DFT (r2SCAN) run on CuErS2 (No. 62) finished: average Bader volume of Er = 14.7 Å^3, average Bader volume of Cu = 13.3 Å^3, average Bader volume of S = 26.4 Å^3
r²SCAN+rVV10 run on K5CuSb2 (R-3m) finished: average Bader volume of K = 24.9 Å^3, average Bader volume of Cu = 28.9 Å^3, average Bader volume of Sb = 63.0 Å^3